AsP<sub>3</sub>Sn<sub>2</sub>Zn<sub>2</sub> (C2)
functional: strained cells' levels (r2SCAN, without spin-orbit coupling)
holes' deformation potential: 1.7 eV

GaK<sub>2</sub>Sn<sub>4</sub>Tl (Cc), temperature: 600, bands: hse06, carriers: holes, doping: 19
functional: strained cells' levels (r2SCAN, without spin-orbit coupling)
holes' deformation potential: 2.1 eV

sulvanite-type copper vanadium telluride, temperature: 600, bands: hse06, carriers: holes, doping: 19
functional: strained cells' levels (r2SCAN, without spin-orbit coupling)
holes' deformation potential: 1.0 eV

CdCuScTe<sub>4</sub>Tl<sub>2</sub> (Cm)
functional: strained cells' levels (r2SCAN, without spin-orbit coupling)
holes' deformation potential: 1.5 eV

GePtTe (P2<sub>1</sub>3), temperature: 300, bands: hse06, carriers: holes, doping: 19
functional: strained cells' levels (r2SCAN, without spin-orbit coupling)
holes' deformation potential: 2.0 eV

Ba<sub>4</sub>GeSn<sub>18</sub>Zn<sub>4</sub> (I-43m), temperature: 600, bands: hse06, carriers: holes, doping: 19
functional: strained cells' levels (r2SCAN, without spin-orbit coupling)
holes' deformation potential: 2.0 eV

Ag2AuTaTe4 (P-42m), temperature: 600, bands: hse06, carriers: holes, doping: 19
functional: strained cells' levels (r2SCAN, without spin-orbit coupling)
holes' deformation potential: 1.1 eV

CuMoNbTe<sub>4</sub> (Pbcm), temperature: 600, bands: hse06, carriers: holes, doping: 19
functional: strained cells' levels (r2SCAN, without spin-orbit coupling)
holes' deformation potential: 2.7 eV

Cu2ZnSiTe4 (I-4), temperature: 900, bands: hse06, carriers: holes, doping: 19
functional: strained cells' levels (r2SCAN, without spin-orbit coupling)
holes' deformation potential: 2.2 eV

CdHg<sub>2</sub>Te<sub>4</sub>Zn (I-42m), temperature: 600, bands: hse06, carriers: holes, doping: 19
functional: strained cells' levels (r2SCAN, without spin-orbit coupling)
holes' deformation potential: 2.7 eV

Bi<sub>2</sub>S<sub>2</sub>Se (Pnma)
functional: strained cells' levels (r2SCAN, without spin-orbit coupling)
holes' deformation potential: 1.7 eV

Cu<sub>2</sub>LiTaTe<sub>4</sub> (P-42m), temperature: 600, bands: hse06, carriers: holes, doping: 19
functional: strained cells' levels (r2SCAN, without spin-orbit coupling)
holes' deformation potential: 1.5 eV

AlCa<sub>3</sub>Sb<sub>3</sub> (Pnma)
functional: strained cells' levels (r2SCAN, without spin-orbit coupling)
holes' deformation potential: 2.4 eV

zirconium diiodide (P6<sub>3</sub>/mmc), temperature: 600, bands: hse06, carriers: holes, doping: 19
functional: strained cells' levels (r2SCAN, without spin-orbit coupling)
holes' deformation potential: 0.6 eV

CdMg<sub>3</sub>Sb<sub>8</sub> (C222), temperature: 600, bands: hse06, carriers: holes, doping: 19
functional: strained cells' levels (r2SCAN, without spin-orbit coupling)
holes' deformation potential: 1.5 eV

Na2ZnSn4Ge (Cc), temperature: 600, bands: hse06, carriers: holes, doping: 19
functional: strained cells' levels (r2SCAN, without spin-orbit coupling)
holes' deformation potential: 0.9 eV

VCoSi (F-43m), temperature: 300, bands: hse06, carriers: holes, doping: 19
functional: strained cells' levels (r2SCAN, without spin-orbit coupling)
holes' deformation potential: 1.8 eV

tetradymite-type Bi<sub>2</sub>SeTe<sub>2</sub>, temperature: 600, bands: hse06, carriers: holes, doping: 19
functional: strained cells' levels (r2SCAN, without spin-orbit coupling)
holes' deformation potential: 4.7 eV

Y5ScN6 (C2/m)
functional: strained cells' levels (r2SCAN, without spin-orbit coupling)
holes' deformation potential: 3.4 eV

gallium telluride (P-3m1), temperature: 600, bands: hse06, carriers: holes, doping: 19
functional: strained cells' levels (r2SCAN, without spin-orbit coupling)
holes' deformation potential: 2.8 eV

HgIn2Te4 (P-42c), temperature: 600, bands: hse06, carriers: holes, doping: 19
functional: strained cells' levels (r2SCAN, without spin-orbit coupling)
holes' deformation potential: 1.5 eV

AlAuTe<sub>2</sub> (I-42d), temperature: 600, bands: hse06, carriers: holes, doping: 19
functional: strained cells' levels (r2SCAN, without spin-orbit coupling)
holes' deformation potential: 1.8 eV

Ga<sub>2</sub>Se<sub>5</sub> (Pnn2), temperature: 900, bands: hse06, carriers: holes, doping: 19
functional: strained cells' levels (r2SCAN, without spin-orbit coupling)
holes' deformation potential: 0.7 eV

BaCu2SnTe4 (Ama2), temperature: 300, bands: hse06, carriers: holes, doping: 19
functional: strained cells' levels (r2SCAN, without spin-orbit coupling)
holes' deformation potential: 1.4 eV